Calculated properties

[r2SCAN] beta-Ta (P42/mnm), dilute Zr solute: ΔH_sol(Zr on Ta site) = 0.28 eV, Ta-site substitutional solution enthalpy of Zr at solute saturation = 0.28 eV, misfit volume of substitutional zirconium on the tantalum sublattice = 3.9 Å3